DFT results

- willemite-II Si3N4, +3% biaxial strain in the (001) plane: AM05 theoretical direct band gap 3.909 eV; vs measured: unstrained Si3N4 (c (cubic), Fd-3m): band gap 4.8 eV
- wurtzite GaN [P63mc], -2% biaxial strain in the (0001) plane: r2SCAN effective mass of electrons 0.19 m_0; vs measured: unstrained GaN (P63mc): electron mass 0.2 m_e
- TlGaSeTe [C2]: PBE volume per atom 31.3 Å³ per atom
- Mo2S3Se, 2D sheet, on the lattice of Sn2S3Se: PBEsol (remark: doubtful) N(E) within ~0.2 eV of EF 0.497 states/eV per atom
- AcN [P6_3mc]: LDA N(E) within ~0.2 eV of EF 0.076 states/eV per atom
- MgCd2ZnO4 [Pm], +3% uniaxial strain along [001], other dimensions held: MACE-MPA-0 (machine-learned potential) elastic strain energy 6.504 meV atom⁻¹, uniaxial normal stress (compression negative) 4.790 GPa
- Na6Ni5Ag2O10 [Cm]: r2SCAN maximum local spin moment 1.570 μB
- SnGe11 [P3m1]: PET-MAD-S 1.6 (machine-learned potential) volume per atom 24.1 Å³ per atom